We ran HSE06 hybrid DFT on SrInClBr₂ (P2₁/m, no. 11) and found that its electron band mass is 0.88 mₑ.

When Sc4As2PS (Imma) is calculated with r2SCAN meta-GGA, the D(E) averaged from about 0.4 eV below to about 0.4 eV above E_F is 0.251 states/eV per atom and the energy relative to the composition-weighted average of Sc₄As₃S and Sc₄P₃S in their Cmmm forms is 7 meV per atom.